We ran harmonic transition-state theory on r2SCAN+rVV10//rev-vdW-DF2 on the reaction Ti(N(CH3)2)2Cl2* → Ti(CH3NCH2)(N(CH3)2)Cl2* + H* on Al-terminated Al3Ti(110) precovered with 7.1 CH3 per nm² (slab cell with a surface area of 1.4 nm²) (remark: the same calculation in rev-vdW-DF2 missed its lab check on clean surfaces' barriers; an adsorbed state may be short-lived; the layer has a lower arrangement that the search missed; the program warned about an electronic state; the search may have missed a lower arrangement of the layer; the layer is metastable; may be too fast, as any rise to the separated fragments isn't counted) and found that its log10 of the rate constant of the forward reaction in s⁻¹ at 200 °C is -7.2, its log10 of the rate constant of the forward reaction in s⁻¹ at 300 °C is -3.8 and its log10 of the rate constant of the forward reaction in s⁻¹ at 400 °C is -1.5.
When the reaction O-H* + O-Ta(NMe2)4* → (O)2Ta(NMe2)3* + HNMe2 (later ligand exchange; following O-H* + Ta(NMe2)5 → O-Ta(NMe2)4* + HNMe2; the grafted Ta is bonded to one O of the surface) on hydroxylated α-phase Al2O3(0001) at 15.3 bridging OH per nm² (A_cell = 1.37 nm²) is calculated with RPBE//r2SCAN+rVV10 (remark: r2SCAN+rVV10 missed its lab check on barriers; a lower path may exist), the E_a is 0.97 eV and the reverse barrier from the adsorbed products is 1.75 eV.
When an O atom (of a hydroxyl; neighbours In at 2.18 Å (which has 5 O), In at 2.18 Å (6 O); H at 0.968 Å; 0.97 Å from the defect) at interstitial H (charge -1; as a hydroxyl; nearest metals In at 2.5 Å, In at 2.6 Å, In at 2.7 Å, Ga at 2.8 Å and Ga at 3.1 Å) in amorphous oxide of In and Ga in the atomic ratio 2:1 is calculated with LAK ΔSCF on r2SCAN geometries (remark: a learned potential made the glass; metals trap two of the electrons, and in HSE06 such forms are almost never as stable as charge +1; includes a lasting rearrangement of the glass; without the cell's charged background, about 0.2 eV higher per unit of positive charge), the O 1s core-level shift (CLS) from the mean O binding energy in the pristine film is 1.59 eV.
When a surface Si atom (bonded to H and 2 Si, and to F of the adsorbate; 0.1 Å above the adsorbate-free surface's top heavy atom) beside adsorbed atomic F on Si(100)-(2×1), with one H on each dimer atom (coverage 0.85 per nm²) is calculated with r2SCAN+rVV10 (remark: a bond of the surface opens), the Si-H bond distance is 1.49 Å, the bond length d(Si-Si) is 2.35 Å and the substrate–adsorbate bond distance d(Si–F) is 1.62 Å.
We ran harmonic transition-state theory on rev-vdW-DF2 on the reaction Ni(tmeda)Cl2* → Ni(CH3N(CH2)CH2CH2N(CH3)CH3)Cl2* + H* on Al/Ni-terminated NiAl(110) precovered with 21.9 Ni per nm² (1.64 nm² cell, tmeda: tetramethylethylenediamine) (remark: this method missed its lab check on clean surfaces' barriers; the program warned about an electronic state; may be too fast, as any rise to the separated fragments isn't counted) and found that its log₁₀ of the surface reaction probability per collision from the gas phase at 300 °C is 0.0.
When an In atom (bonded to 6 O at 2.12 to 2.28 Å) in amorphous oxide of In and Zn in the atomic ratio 2:1 (quenched sample no. 7, free of defects) is calculated with r2SCAN with semicore states (remark: such values missed their lab check, which had only other elements; a learned potential made the glass), the ¹¹⁵In quadrupolar coupling constant C_Q is -180 MHz.
When O migration by the interstitial mechanism in VSi2 (space group P6222) (in the fastest direction, within the (001) plane) is calculated with r2SCAN + harmonic transition-state theory (remark: not checked against measurements; a lower path may have been missed), the base-10 logarithm of the diffusivity D (m²/s) at 100 °C is -12.7, the base-10 logarithm of the diffusivity D (m²/s) at 400 °C is -10.3, the base-10 logarithm of the diffusivity D (m²/s) at 800 °C is -9.1, the apparent activation energy of the diffusion coefficient at 400 °C is 0.42 eV and the log10 D_0 (D_0 in m²/s, T = 400 °C) is -7.2.
When the reaction Rh(hfac)(CO)2* → Rh(CO)2* + hfac* on Rh(100) (hfac: hexafluoroacetylacetonate) is calculated with RPBE//rev-vdW-DF2 (remark: the saddle has no imaginary mode on a rigid slab; the barrier may be too low, as DFT didn't follow the whole path), the transition-state energy relative to the adsorbed reactant is 0.87 eV and the TS energy vs. gas-phase reactant is -0.50 eV.
We ran LDA on planar-constrained hexagonal h-AlN with 16.7% of the cations replaced by Mg and 16.7% by Hf (epitaxially strained to the (0001) plane of the wurtzite phase at +1% biaxial strain, single Al32Mg8Hf8N48 SQS) (remark: not checked against measurements) and found that its energy difference from the wurtzite film, E − E_film(wurtzite) is 157.4 meV per formula unit.
We ran ωB97M-V//ωB97X-D3(BJ) on the gas-phase dissociation Cu(nacnac)(SMe2)⁻ (in loosely held pieces) → Cu(SMe2) + nacnac⁻ (nacnac: N,N'-dimethyl-2,4-pentanediiminato) (remark: not checked against measurements; the ion is at best metastable; a dipole-bound anion wouldn't show in this basis) and found that its energy of dissociation at 0 K is 1.49 eV.
We ran ωB97X-D3(BJ) on the gas-phase ligand exchange TiBr4 + GeH4 → TiHBr3 + GeH3Br and found that its entropy change of the reaction at 298 K and 1 bar is 35.7 J/(mol K) and its change in zero-point energy on reaction is -0.5 kJ/mol.
We ran LAK on r2SCAN geometries on an O atom (bonded to 3 Ga at 1.88 to 1.96 Å) in amorphous oxide of In and Ga in the atomic ratio 1:2 (quenched sample no. 3, free of defects) (remark: such values missed their lab check; a learned potential made the glass) and found that its C_Q(¹⁷O) is 5.94 MHz.